DFT results

matlockite PbFCl (P = 6 GPa) was studied in PBEsol, where its relative change in volume ΔV/V<sub>0</sub> equals -7.932 %.
Within r2SCAN, SnZn<sub>3</sub>Te<sub>4</sub> [P4/mmm] (P = 2 GPa) is found to have a relative change in volume ΔV/V<sub>0</sub> of -3.304 %.
Within PBEsol, TlAlAs<sub>2</sub> [P4/mmm] (P = 1.5 GPa) is found to have a relative change in volume ΔV/V<sub>0</sub> of -2.979 %.
Within PBE, TiWO<sub>5</sub> [I4mm] (P = 6 GPa) is found to have a relative change in volume ΔV/V<sub>0</sub> of -4.458 %.
Within PBEsol, Ru<sub>2</sub>CoIrSi<sub>8</sub> [R3m] (P = 12 GPa) is found to have a relative change in volume ΔV/V<sub>0</sub> of -5.515 %.
Within PBE, TiWN<sub>2</sub> [R-3m] (P = 6 GPa) is found to have a relative change in volume ΔV/V<sub>0</sub> of -1.801 %.
CdPtH<sub>6</sub> [R-3] (P = 1.5 GPa) was studied in PBEsol, where its relative change in volume ΔV/V<sub>0</sub> equals -3.966 %.
Ba<sub>2</sub>TiPbO<sub>6</sub> [P4/mmm] (P = 8 GPa) was studied in PBEsol, where its relative change in volume ΔV/V<sub>0</sub> equals -4.853 %.
Within PBEsol, hcp hafnium [P6<sub>3</sub>/mmc] (P = 4.5 GPa) is found to have a relative change in volume ΔV/V<sub>0</sub> of -3.614 %.
Within PBEsol, RuMoCN [P-6m2] (P = 2 GPa) is found to have a relative change in volume ΔV/V<sub>0</sub> of -0.568 %.
Within PBEsol, Ga3AlN4 [P3m1] (at 10 GPa) is found to have a relative change in volume ΔV/V<sub>0</sub> of -4.598 %.
Bi2Sb2S3Se3 [R3m] (at 4 GPa) was studied in PBE+D3(BJ), where its relative change in volume ΔV/V<sub>0</sub> equals -7.555 %.